We ran HSE06 on r2SCAN geometries on a Ga atom (bonded to 5 O at 1.89 to 1.95 Å) in a-InGaO (In:Ga = 1:2) (defect-free, quenched sample 1) (remark: such values missed their lab check; a learned potential made the glass) and found that its ⁷¹Ga quadrupolar coupling constant C_Q is 17.3 MHz.

When a Ga atom (bonded to 4 O and 1 H; to 5 O without the defect; 1.81 Å from the defect) at an O vacancy holding two H (charge 0; as two H on metals; the missing O was bonded to 3 Ga; nearest metals Ga at 1.8 Å, Ga at 1.8 Å, Ga at 2.5 Å, Ga at 3.1 Å and Ga at 3.5 Å) in amorphous Ga2O3 is calculated with LAK on r2SCAN geometries (remark: such values missed their lab check; a learned potential made the glass), the ⁷¹Ga quadrupolar coupling constant C_Q is -15.9 MHz.

When a Ga atom (bonded to 4 O at 1.85 to 1.90 Å) in amorphous In-Ga-Zn-O (In:Ga:Zn = 1:3:6) (defect-free, quenched sample 4) is calculated with LAK on r2SCAN geometries (remark: such values missed their lab check; a learned potential made the glass), the ⁷¹Ga quadrupolar coupling constant C_Q is 22.7 MHz.

When a Ga atom (bonded to 4 O; 3.56 Å from the defect) at interstitial H (charge -1; as H on metal; nearest metals In at 1.8 Å, In at 2.0 Å, Ga at 2.8 Å, In at 3.1 Å and Zn at 3.2 Å) in amorphous In-Ga-Zn oxide (In:Ga:Zn = 2:2:1) is calculated with HSE06 on r2SCAN geometries (remark: such values missed their lab check; a learned potential made the glass; usually not the lowest form at this charge), the ⁷¹Ga quadrupolar coupling constant C_Q is 29.5 MHz.